Calculated properties

r²SCAN gives hexagonal CdBaNH [P63mc] (remark: doubtful: two programs disagree under PBEsol) a mean distance from the Cd site to its 5 nearest neighbours of 2.488 Å.